* C22H24CuN4O4 [P-1, triclinic], (11-1)-oriented surface, terminated by O (out of CONH) over half a plane of C2O2H4, 2 C, CH3, CNH (out of CONH) and CH, from the bulk band edges: HSE06 electron affinity (EA) 3.53 eV
* CaSe2Sr [R-3m, rhombohedral], (10-17)-oriented surface, terminated by half a plane of Sr over Se, from the bulk band edges: HSE06 electron affinity (EA) 1.67 eV
* ZnGa2SiAs4 [I-42m], (101) surface, ending in half a plane of Zn over As: r2SCAN surface energy 0.95 J m-2
* johannsenite (CaMnO6Si2), (010)-oriented surface, terminated by 2 O over Ca: r2SCAN+U Δz of surface O (positive away from the slab center) -0.04 angstrom
* In7LaPt2 [I4/mmm, tetragonal], (103)-oriented surface, terminated by half a plane of La over In: r2SCAN half the trace of the surface stress tensor (tensile positive) 1.1 N/m
* tetragonal strontium stannate, neutral O vacancy, Wyckoff position 8h (0.2, 0.7, 0), in the O-rich limit: r2SCAN (remark: Another defect let the crystal relax to a form that is 4 meV per atom lower, so the crystal is unstable at 0 K, and these numbers are for the undistorted form) E_f 4.61 eV
* Al2Sb6Sr5 [Pnma, orthorhombic], O incorporated on the Sb sublattice, 8d site (0.17, 0.56, 0.17), growth conditions most favorable to the defect: r2SCAN+rVV10 with HSE06 band edges (remark: further charges may be stable) formation energy in the +1 charge state with the Fermi level at the valence band maximum 1.74 eV, formation energy in the -1 charge state with the Fermi level at the valence band maximum 3.34 eV, formation energy in the -2 charge state with the Fermi level at the valence band maximum 4.79 eV, formation energy in the -3 charge state with the Fermi level at the valence band maximum 6.01 eV
* KCuZrSe3 [Cmcm], K vacancy, in the growth that favours it most: r2SCAN with HSE06 band edges formation energy in the 0 charge state with the Fermi level at the valence band maximum 0.12 eV, formation energy in the -1 charge state with the Fermi level at the valence band maximum 0.12 eV
* Hf7O16Zr [P1, triclinic], Zr vacancy: r2SCAN with HSE06 band edges photoluminescence linewidth at 300 K for recombination of a conduction-band electron with the defect in charge state -3 0.78 eV
* Cd3O2S [Cc], interstitial H, in the growth that favours it most: r2SCAN with HSE06 band edges formation energy in the +1 charge state with the Fermi level at the valence band maximum -1.18 eV, formation energy in the 0 charge state with the Fermi level at the valence band maximum -0.05 eV
* GeO8Sn3 [Immm, orthorhombic], O self-interstitial, in the growth limit that most favours this defect: r2SCAN with HSE06 band edges formation energy in the +2 charge state with the Fermi level at the valence band maximum 2.99 eV, formation energy in the +1 charge state with the Fermi level at the valence band maximum 2.78 eV, formation energy in the 0 charge state with the Fermi level at the valence band maximum 3.58 eV, formation energy in the -1 charge state with the Fermi level at the valence band maximum 6.92 eV, formation energy in the -2 charge state with the Fermi level at the valence band maximum 9.68 eV
* CaF2-type cobalt disilicide, dilute Sn solute: r2SCAN (remark: it replaces Si; with a chemical potential of -0.25 eV for the replaced atom) solution energy relative to the elemental solute 1.59 eV